HSE12s gives trigonal MgYIr2Ga2 (space group P-3m1) a computed band gap of 0.0 eV. GGA-PBEsol predicts that tetragonal ZrTaW2Ge2 (space group P4mm) has a computed band gap of 0.0 eV. GGA-PBEsol gives orthorhombic BaMnN3 (space group Cmcm) a computed band gap of 0.0 eV. HSE06 predicts that tetragonal TaNi (space group P4/mmm) (on the lattice of TaPt) has a computed band gap of 0.0 eV. HISS gives Co3PtSi8 (space group Pm-3m) a computed band gap of 0.0 eV. LDA predicts that tungstenite (WS2) (space group P6_3/mmc) has a computed band gap of 0.9 eV. In the lab, WS2 (P63/mmc) shows a band gap of 1.35 eV (2H, bulk). LDA predicts that orthorhombic Ga5As2Sb3 (space group Imm2) (on the lattice of In5As2Sb3) has a computed band gap of 0.0 eV. MN15 predicts that monoclinic Al2P2Se5S (space group Cm) has a computed band gap of 2.9 eV. GGA-PBEsol predicts that In2GaAlP4 (space group R3m) (on the lattice of In2GaAlAs4) has a computed band gap of 0.4 eV. In experiments on unstrained Al0.25Ga0.25In0.5P (alloy, F-43m), the band gap is 2.25 eV (disordered alloy, at direct-indirect crossover composition). GGA-PBEsol predicts that trigonal MgNi3Ag2 (space group P-3m1) has a computed band gap of 0.0 eV. PBEsol+DMFT gives tetragonal Fe2Pd3Zn (space group P4/mmm) a computed band gap of 0.0 eV. LDA gives trigonal Ge5C (space group P-3m1) a computed band gap of 0.0 eV. HSE06+D3(BJ) gives monoclinic MgZn2Cl6 (space group C2/m) (on the lattice of MgCd2Cl6) a computed band gap of 5.3 eV. r²SCAN gives Rb2Ag2HfS4 (space group C222) a computed band gap of 2.3 eV. r2SCAN+D3(BJ) predicts that CaWO4 (space group I41/a) has a computed band gap of 4.6 eV. AM05 gives Ca3YAl8 (space group P3m1) a computed band gap of 0.0 eV.